Calculated properties

* Pt$_4$CoFe$_5$ (110) (Pmmm, No. 47), 8.6 Å slab: optB88-vdW electronic density of states near the Fermi level (within about 0.2 eV) 0.942 states/eV per atom, DOS spin polarization near E$_F$ -58.93 %, max. atomic spin moment m$_s$ 3.057 Bohr magnetons
* CrGaInScO$_6$ (R3, No. 146): r²SCAN theoretical energy band gap 2.33 eV